HISS + transition-state theory with a kT/h prefactor run on Si dangling bond (backed by one Ge, one O and one Si) near the interface of HfO2/SiO2 on Si0.75Ge0.25(001) strained to Si, 0.6 Å into the Si0.75Ge0.25 from interface 1, the upper (001) face of Si0.75Ge0.25 against SiO2, total charge 0, reaction: Si-H + H2O → Si-OH + H2 (remark: one path at one site in one model; the products have a lower arrangement; not checked against measurements) finished: log10 of the reverse-reaction rate per second with zero-point vibrational energy correction, 125 °C = -9.7, log10 of the reverse-reaction rate per second with zero-point vibrational energy correction, 400 °C = -0.2
LC-ωPBE + transition-state theory with a kT/h prefactor run on a Ge dangling bond (backed by two Ge and one O) near the interface of Al2O3 on Ge(001), 0.3 Å into the Ge from interface 2, the lower (001) face of Ge against Al2O3, total charge 0, reaction: Ge• + H2 → Ge-H + H (remark: one path at one site in one model; the released atom ends up bonded, not free; an end point may not be fully relaxed; more than one step, with one saddle converged; not checked against measurements) finished: log10 of the reverse-reaction rate per second with zero-point vibrational energy correction, 125 °C = 0.5, log10 of the reverse-reaction rate per second with zero-point vibrational energy correction, 400 °C = 5.8
LC-ωPBE + transition-state theory with a kT/h prefactor run on an As dangling bond (backed by one As, one Ga and one In) near the interface of Al2O3 on As-terminated In0.5Ga0.5As(001), 1.4 Å into the In0.5Ga0.5As from interface 2, the lower As-terminated (001) face of In0.5Ga0.5As against Al2O3, total charge 0, reaction: As• + NH3 → As-NH2 + H (remark: one path at one site in one model; the bonds that change differ from those named; the released atom ends up bonded, not free; the products have a lower arrangement; not checked against measurements) finished: log10 of the reverse-reaction rate per second with zero-point vibrational energy correction, 125 °C = 6.7, log10 of the reverse-reaction rate per second with zero-point vibrational energy correction, 400 °C = 9.4
r2SCAN + transition-state theory with a kT/h prefactor run on Ge DB with Ge_2O backbonding near the SiO2/Ge(001) interface, 0.6 Å into the Ge from interface 1, total charge 0, reaction: Ge• + H2O → Ge-OH + H (remark: one path at one site in one model; the bonds that change differ from those named; the released atom ends up bonded, not free; not checked against measurements) finished: log10 of the reverse-reaction rate per second with zero-point vibrational energy correction, 125 °C = 10.7, log10 of the reverse-reaction rate per second with zero-point vibrational energy correction, 400 °C = 11.8
HISS + transition-state theory with a kT/h prefactor run on S vacancy in the near-interface region of amorphous HfO2 on a single MoS2 layer, 1.5 Å into the monolayer MoS2 from interface 1, total charge 0, reaction: the S vacancy + H2 → 2 H on its cations (remark: one path at one site in one model; a lower spin state wasn't relaxed; not checked against measurements) finished: log10 of the reverse-reaction rate per second with zero-point vibrational energy correction, 125 °C = 2.7, log10 of the reverse-reaction rate per second with zero-point vibrational energy correction, 400 °C = 7.1
HISS + transition-state theory with a kT/h prefactor run on an O vacancy near the interface of amorphous Al2O3 on amorphous SiO2, 2.1 Å into the amorphous Al2O3 from interface 1, total charge +1, reaction: H in the O vacancy → the vacancy + H on a nearby anion (remark: one path at one site in one model; the products have a lower arrangement; not checked against measurements) finished: log10 of the reverse-reaction rate per second with zero-point vibrational energy correction, 125 °C = 8.3, log10 of the reverse-reaction rate per second with zero-point vibrational energy correction, 400 °C = 10.4
r2SCAN+rVV10 + transition-state theory with a kT/h prefactor run on a Si dangling bond (backed by two C and one N) near the interface of nitrided SiO2 on 4H-SiC(11-20), 0.6 Å into the 4H-SiC from interface 2, total charge 0, reaction: Si• + H2O → Si-OH + H (remark: one path at one site in one model; the bonds that change differ from those named; an end point may not be fully relaxed; not checked against measurements) finished: log10 of the reverse-reaction rate per second with zero-point vibrational energy correction, 125 °C = 2.2, log10 of the reverse-reaction rate per second with zero-point vibrational energy correction, 400 °C = 6.8
HSE06 + transition-state theory with a kT/h prefactor run on an O vacancy near the interface of amorphous HfO2 on amorphous InGaZn4O7, 6.6 Å into the amorphous InGaZn4O7 from interface 2, total charge +1, reaction: H in the O vacancy → the vacancy + H on a nearby anion (remark: one path at one site in one model; an end point may not be fully relaxed; the products have a lower arrangement; not checked against measurements) finished: log10 of the reverse-reaction rate per second with zero-point vibrational energy correction, 125 °C = 2.2, log10 of the reverse-reaction rate per second with zero-point vibrational energy correction, 400 °C = 6.8